Within r2SCAN, Sc4P3Se [Cmmm] is found to have a resistivity at 300 K of 15.0 μΩ cm. Within r²SCAN+U, PdVF6 [P-1] (T/K = 300) is found to have a frequency below which heat is carried (50%) of 47 cm-1 and a frequency below which heat is carried (90%) of 123 cm-1. Within r2SCAN, Ba2AgInO4 [P4/mmm] is found to have an electronic permittivity of 4.45, an ionic permittivity of 15.2, a refractive index of 2.11, a birefringence of 0.093, a reflectance below the gap of 0.127 and an electronic polarisability of 19.0 Å³ per formula unit. Within r²SCAN + spin-orbit coupling, CaRh2B2 [Fddd] (remark: The undoped crystal's own electrons and holes change the coefficient by 10 μV/K or more up to 10²¹ per cm³ at 300 K, up to 10²¹ at 600 K and up to 10²¹ at 900 K, and the second set's often at heavier doping and lower temperature too. Those values hang on the overlap, and on giving electrons and holes the same relaxation time. r2SCAN can close a real gap. HSE06 gives these bands no gap) is found to have a undoped conductivity over relaxation time (300 K) of 110 ×10¹⁸ per Ω m s, a undoped conductivity over relaxation time (600 K) of 110 ×10¹⁸ per Ω m s and a undoped conductivity over relaxation time (900 K) of 120 ×10¹⁸ per Ω m s. Be2SeS [I-42d] was studied in r2SCAN (remark: signs depend on the cell's orientation), where its second-harmonic coefficient (d14) equals -3.02 pm/V. Within r²SCAN+U, Fe3OF5 [C2/m] is found to have a rms displacement at 298 K (F, a) of 0.105 Å, a rms displacement at 298 K (F, b) of 0.102 Å and a rms displacement at 298 K (F, c) of 0.110 Å. Within r²SCAN+U, NaZr2VF11 [C2/m] (remark: has imaginary modes) is found to have a most imaginary phonon frequency of -59 cm-1, a highest phonon frequency of 664 cm-1 and a highest longitudinal phonon frequency at gamma of 664 cm-1. Within r2SCAN, Eu2(CN2)Cl2 [C2/m] (T/K = 600) is found to have a cubic forces at classical thermal displacements percent of harmonic of 25, a four phonon percent of heat carrying phonons scattering of 17 and a tunnelling percent of conductivity of 10. Within r²SCAN + spin-orbit coupling, Sb2AsSe2 [C2/m] (remark: The undoped crystal's own electrons and holes change the coefficient by 10 μV/K or more up to 10¹⁹ per cm³ at 300 K, up to 10¹⁹ at 600 K and up to 10²⁰ at 900 K, and the second set's often at heavier doping and lower temperature too. Those values, of which some even have their sign reversed, hang on the gap, and on giving electrons and holes the same relaxation time. r2SCAN usually makes a gap too narrow. HSE06 gives these bands a gap of 0.29 eV) is found to have a undoped Seebeck coefficient with scattering by density of states (300 K) of -160 μV/K, a undoped Seebeck coefficient with scattering by density of states (600 K) of -98 μV/K and a undoped Seebeck coefficient with scattering by density of states (900 K) of -80 μV/K. Within r²SCAN + spin-orbit coupling, InTeSe3 [P21/m] (remark: The undoped crystal's own electrons and holes change the coefficient by 10 μV/K or more up to 10²¹ per cm³ at 300 K, up to 10²¹ at 600 K and up to 10²¹ at 900 K, and the second set's often at heavier doping and lower temperature too. Those values hang on the overlap, and on giving electrons and holes the same relaxation time. r2SCAN can close a real gap. HSE06 gives these bands no gap) is found to have a undoped carriers of each sign (300 K) of 2.4e+20 per cm³, a undoped carriers of each sign (600 K) of 2.7e+20 per cm³ and a undoped carriers of each sign (900 K) of 3.3e+20 per cm³. LiNdGeO4 [Pbcn] was studied in r2SCAN, where its electron Frohlich coupling equals 2.08, its electron polaron binding equals 132 meV, its electron polaron mass equals 0.71 m_e, its hole Frohlich coupling equals 6.22 and its mean longitudinal polar phonon equals 62 meV. Within HSE06 + spin-orbit coupling, Cs2PtC2 [P-3m1] is found to have a undoped Seebeck coefficient (a, 900 K) of -932 μV/K and a undoped Seebeck coefficient (c, 900 K) of 132 μV/K.